First-principles data

DFT-LDA run on rhombohedral C₂Cr₂N₃V₃ (space group R3m) finished: N(E) within ~0.2 eV of E_F = 0.827 states/eV per atom, electron spin polarization in an energy window around E_F = 28.27 %, largest atomic spin magnetic moment = 2.243 Bohr magnetons
BLYP run on monoclinic NbNiTa₂Zr₂ (space group C2/m) (remark: doubtful: the average over energy may be far from the value at the Fermi level itself, and can even change the other way) finished: N(E) within ~0.2 eV of E_F = 1.026 states/eV per atom
r2SCAN meta-GGA run on hexagonal Al₂Ga₆Y (space group P6/mmm) finished: N(E) within ~0.2 eV of E_F = 0.329 states/eV per atom
GGA-PBEsol run on Ni3Sn (space group P63/mmc), +1% uniaxial strain along [11-20] finished: N(E) within ~0.2 eV of E_F = 0.597 states/eV per atom, strain-induced change in total energy = 0.794 meV per atom, uniaxial stress σ (positive in tension) = 2.088 GPa
vdW-DF-cx run on tetragonal CoIn₆La (space group P4/mmm) finished: N(E) within ~0.2 eV of E_F = 0.453 states/eV per atom
rev-vdW-DF2 run on monoclinic PtTe₄Ti (space group P2/m) finished: N(E) within ~0.2 eV of E_F = 0.641 states/eV per atom
GGA-PBEsol run on tetragonal Mn₄Ni₅ (space group I4/mmm), -3% (001) biaxial strain (remark: not the ground state) finished: N(E) within ~0.2 eV of E_F = 0.964 states/eV per atom, electron spin polarization in an energy window around E_F = 55.65 %, largest atomic spin magnetic moment = 2.768 Bohr magnetons, strain-induced change in total energy = 18.15 meV per atom, average in-plane normal stress (+ tensile, − compressive) = -9.191 GPa
GFN1-xTB (tight binding) run on Ti4O5 (space group I4/m), +2% biaxial strain in the (100) plane, other dimensions held finished: N(E) within ~0.2 eV of E_F = 2.422 states/eV per atom, strain-induced change in total energy = 7.919 meV per atom, average in-plane normal stress (+ tensile, − compressive) = 5.341 GPa
r2SCAN-L run on tetragonal Mo₃Ta₄ (space group I4/mmm), ε_[100] = +2%, uniaxial finished: N(E) within ~0.2 eV of E_F = 0.868 states/eV per atom, strain-induced change in total energy = 4.012 meV per atom, uniaxial stress σ (positive in tension) = 4.407 GPa
r2SCAN meta-GGA run on orthorhombic CuPPtTe₂ (space group Cmc2₁) finished: N(E) within ~0.2 eV of E_F = 0.210 states/eV per atom
r2SCAN meta-GGA run on tetragonal AlBa₂OSr (space group P4/mmm), lattice parameters set to Ba₂SrInO values finished: N(E) within ~0.2 eV of E_F = 0.722 states/eV per atom, modulus of rigidity (Hill average) = 20.70 GPa, Hill-averaged Young's modulus = 51.51 GPa, C11 = 55.50 GPa, C12 = 13.50 GPa, C13 = 27.14 GPa
GGA-PBEsol run on cubic FeInMn₆O₂ (space group Fm3̄m), -1.2% (001) biaxial strain finished: N(E) within ~0.2 eV of E_F = 0.724 states/eV per atom, electron spin polarization in an energy window around E_F = -16.29 %, largest atomic spin magnetic moment = 2.906 Bohr magnetons, strain-induced change in total energy = 2.162 meV per atom, average in-plane normal stress (+ tensile, − compressive) = -2.108 GPa